Computed values

PBEsol gives a (110) film of HfPtNiIn (~9 Å thick) a work function of 4.26 eV.
TASK predicts that a silicon atom occupying an arsenic lattice site (Si_As) in rock-salt InAs (space group Fm-3m) (12.5% Si-doped) has an electronic density of states near the Fermi level (within about 0.4 eV) of 0.459 states/eV per atom.
r2SCAN gives CrCo4Rh4 (space group Cm) (remark: doubtful: the cells may be in different spin or electronic states, so their differences needn't come from the stated change) a spin polarization ratio near the Fermi energy of -15.90 %, a largest on-site spin moment of 2.211 Bohr magnetons and an energy of mixing ΔE_mix (reference states: CrRh8 and CrCo8, both in space group I4/mmm) of 36.12 meV atom⁻¹.
r2SCAN predicts that a neutral selenium vacancy (V_Se) (site 4 of 6) in ordered Mg0.375Cd0.625Se (space group Pm) (32-atom supercell, referenced to the pure elements) has an energy of formation of 3.47 eV.
HISS predicts that a (110) film of ScAuAg (approximately 7 Å thick, with Cd on the outermost Ag sites) has a theoretical energy band gap of 0.00 eV.
SG4 predicts that La3ScO (space group R-3m) has an electronic density of states near the Fermi level (within about 0.4 eV) of 1.053 states/eV per atom.
PBEsol gives Al4AsSb3 (space group I-42m) an average electron effective mass of 0.18 mₑ.
r2SCAN predicts that a (11-20)-oriented surface of AgCuF6 (space group R-3) (film thickness 5.2 Å) has a largest on-site spin moment of 0.000 Bohr magnetons.
PBEsol gives a (11-20)-oriented surface of PdNiF6 (space group R-3) (film thickness 12.3 Å) a largest on-site spin moment of 1.557 Bohr magnetons.
MACE-MPA-0 (machine-learned potential) gives a (010)-oriented surface of bowieite (Rh2S3) (film thickness 6.0 Å) a surface energy γ of 0.81 J/m2.
N12 gives Cs2LiAgBrCl3 (space group Pmm2) an E_onset (α = 10 μm⁻¹) of 4.391 eV, a spectral reflectance at 589 nm of 8.196 %, a n at 589 nm of 1.802, an extinction coefficient κ (λ = 589 nm) of 0.000, a n at 193 nm of 2.338 and an extinction coefficient κ (λ = 193 nm) of 0.438.
r2SCAN gives the (11-20) surface of ZnGa4As4S (space group R3m) (4.0 Å film) an electron affinity of 3.57 eV.